Compound, Space group, Case, measured, Method, Result
ZrOS, P2₁3, -, -, r2SCAN+rVV10, E_f -2.8 eV atom⁻¹
RbK₂TbV₂O₈, P3̄m1, -, -, r2SCAN+rVV10, crystal density 3.99 g/cm³; signed distance to the hull of all other phases (positive above) 3 meV atom⁻¹
orthorhombic GeSe, -, -, refractive index = 4.25 (at 589 nm), "HSE06, on the structure from r2SCAN+rVV10, of the electrons alone, at long wavelengths", birefringence at the HSE06 level 0.202; HSE06 refractive index 3.503
HfAsH, P6̄m2, -, -, r2SCAN+rVV10, crystal density 10.54 g/cm³; signed distance to the hull of all other phases (positive above) -225 meV atom⁻¹; E_coh 5.04 eV atom⁻¹
SrCd3O4, Imm2, -, -, r²SCAN, "κ_ph,a (300 K, r2SCAN BTE) 3.86 W m-1 K-1; component of the lattice thermal conductivity tensor along b at 300 K (DFT-r2SCAN, BTE) 8.39 W m-1 K-1; lattice thermal conductivity along [001] at 300 K obtained by solving the BTE with r2SCAN force constants 3.43 W m-1 K-1; mean free path above which phonons carry half of the heat at 300 K (Boltzmann transport, r²SCAN) 33.5 nm; isotopically pure average lattice thermal conductivity at 300 K (r2SCAN, BTE) 5.26 W m-1 K-1; Γ_4ph/Γ_total of heat-carrying phonons at 300 K (r2SCAN, BTE) 13.5 %"
BaInSb, Pnma, (001) slab, -, r2SCAN+rVV10, work function Φ 3.6 eV
Ruddlesden–Popper Sr3V2O7, I4/mmm, -, -, r²SCAN, crystal density 5.33 g/cm³; signed distance to the hull of all other phases (positive above) -1 meV atom⁻¹; E_coh 5.93 eV atom⁻¹
SrAlGeF, P4/nmm, -, -, r²SCAN, E_f -1.9 eV atom⁻¹
SrY₂Si₃O₁₀, P1̄, -, -, r²SCAN, B_0 98 GPa
LaRu₂Al₁₀, Cmcm, (010) slab, -, r²SCAN, work function Φ 4.3 eV
Pa2Os, I4/mcm, (211) surface, -, r2SCAN+rVV10, work function Φ 3.7 eV
PdInSn₂, P4/mmm, -, -, r2SCAN+rVV10, magnetic moment per atom 0.0 μB per atom
Co₂ZnSn, Fm3̄m, -, -, r2SCAN+rVV10, volume per atom 13 A^3/atom
ThHg₆, P4/mmm, -, -, r²SCAN, magnetic moment per atom 0.0 μB per atom
TaNi₄Al₃, Im3̄m, "(211) slab, NSP calculation", -, r²SCAN, surface energy 2.0 J/m^2
CaSc₂O₄, Pnma, -, -, DD-RSH-CAM, theoretical bandgap 6.7 eV